Calculations on YPd<sub>2</sub>Ag (space group P4/mmm) with r2SCAN yield a V<sub>zz</sub>(Ag) of -6.42 ×10²¹ V/m² and a quadrupole asymmetry parameter for silver of 0.00.
Calculations on RbSrBiBr6 (space group P-31c) with r2SCAN+rVV10 yield a V<sub>zz</sub>(Br) of 20.0 ×10²¹ V/m², a quadrupole asymmetry parameter for bromine of 0.36, an absolute value of the nuclear quadrupole coupling constant of bromine of 150 MHz and a highest Br NQR frequency of 76.4 MHz.